Computed values

thermal ALD of Rh on Rh(111) from [RhCl(PF3)2]2, then H2, doses: 10 Pa for 2 s then 100 Pa for 10 s, with 5 s purges
functional: a mean-field microkinetic model on optB88-vdW//rev-vdW-DF2 (worse than guessing on published processes)
remark: this model missed its lab check; self-limited growth, with solid Rh2P favoured; not yet steady
net Rh GPC at 300 °C: 3.5 atoms/nm²